Computed values

When PbLaO2Cl (P4/mmm) is calculated with DFT-r2SCAN, the volume is 21 Å^3/atom.
We ran r²SCAN, from the optical spectrum on HfNbTe (P4/nmm) (wavelength: 633, thickness: 10) and found that its conduction-electron plasma energy is 2.92 eV.
When LuPtSn intermetallic (F4̄3m) is calculated with DFT-r2SCAN, the electrical resistivity at 300 K is 32 μΩ cm.
We ran DFT-PBEsol on yttrium rhodium hydride (YRhH₃) (Pm3̄m) and found that its volume is 10 Å^3/atom.